* free-standing (001) slab of polar orthorhombic (Pca21) ZrO<sub>2</sub> with 6 cation layers, polar along c, 1×2 in-plane supercell, 2 ion pairs adsorbed (OH⁻ on the positive side, H⁺ on the negative side), 2 substitutional lutetium on zirconium sites and 1 oxygen vacancy per 53 Å² supercell, dopants in the cation plane nearest the negative polar surface: LDA on r2SCAN+rVV10 geometries (remark: the same calculation in r2SCAN+rVV10 missed its lab check; the doped film is only metastable with the dopants in the middle; includes a rearrangement of a face with the dopants in the middle) Lu segregation energy relative to the film centre, negative when favourable -0.149 eV per Lu